{"formula": "La6ZnGe2S14", "sg": "P3", "case": "electrons", "xc": "r²SCAN + spin-orbit coupling", "Seebeck coefficient at 600 K (doping 1e+21 per cm³) [μV/K]": -94}
{"formula": "BaY4Si5O17", "sg": "P21/m, no. 11", "case": "Y-on-Ba antisite (Y_Ba), growth conditions giving the lowest defect formation energy", "xc": "r²SCAN with HSE06 band edges", "formation energy with Fermi level at valence band top (charge +1) [eV]": -3.09, "formation energy with Fermi level at valence band top (charge 0) [eV]": 2.66, "formation energy with Fermi level at valence band top (charge -1) [eV]": 8.89}
{"formula": "ScHfFe2", "sg": "Fm-3m, no. 225", "xc": "r²SCAN + spin-orbit coupling", "orbital moments (spins along a, Fe) [μB]": 0.049}
{"formula": "2H-MoSe2", "case": "Mo self-interstitial (Mo_i)", "xc": "r²SCAN+rVV10 with HSE06 band edges", "transition level above valence band (+1/0) [eV]": 0.93, "transition level below conduction band (+1/0) [eV]": 0.46}
{"formula": "ZrTa2Co9", "sg": "R-3m, no. 166", "xc": "r²SCAN + spin-orbit coupling", "magnetic anisotropy constant [MJ/m³]": -0.12, "magnetic anisotropy energy [meV per magnetic atom]": -0.012}
{"formula": "ZnRhTeO6", "sg": "P-31c, no. 163", "xc": "DFT-r2SCAN", "universal anisotropy index": 0.89}
{"formula": "Ti5Fe4Ir", "sg": "P4/mmm, no. 123", "case": "recoil-free γ-ray resonance absorption by iridium-193", "xc": "DFT-r2SCAN", "quadrupole splitting (Ir) [mm/s]": -0.73, "field gradient Vzz (Ir) [×10²¹ V/m²]": -4.74, "field gradient's asymmetry (Ir)": 0.00}
{"formula": "Nb2IrGa3", "sg": "P63/mmc, no. 194", "xc": "DFT-r2SCAN", "field gradient Vzz (Nb) [×10²¹ V/m²]": -0.28, "quadrupole coupling size (Nb) [MHz]": 2.14, "highest NQR line (Nb) [MHz]": 0.357, "field gradient Vzz (Ir) [×10²¹ V/m²]": 2.51, "field gradient's asymmetry (Ir)": 0.00}
{"formula": "Cs2LiMn(CN)6", "sg": "C2/m, no. 12", "xc": "DFT-r2SCAN", "quadrupole coupling size (Li) [MHz]": 0.026, "highest NQR line (Li) [MHz]": 0.013, "field gradient Vzz (Mn) [×10²¹ V/m²]": 11.5, "field gradient's asymmetry (Mn)": 0.13, "quadrupole coupling size (Mn) [MHz]": 92.1, "highest NQR line (Mn) [MHz]": 27.5}
{"formula": "RaRu2O6", "sg": "P-31m, no. 162", "xc": "DFT-r2SCAN", "Neel temperature [K]": 353}
{"formula": "TiO2(B)", "sg": "C2/m, no. 12", "case": "Nb on the Ti site (Nb_Ti), 4i, frac. coords. 0.1 0 0.21, growth conditions minimizing the defect's E_form", "xc": "r²SCAN with HSE06 band edges", "remark": "further charges may be stable", "formation energy with Fermi level at valence band top (charge +1) [eV]": -3.57}
{"formula": "YbIrSb", "sg": "Pnma, no. 62", "xc": "DFT-r2SCAN", "field gradient Vzz (Ir) [×10²¹ V/m²]": 17.3, "field gradient's asymmetry (Ir)": 0.13, "quadrupole coupling size (Ir) [MHz]": 341, "highest NQR line (Ir) [MHz]": 171}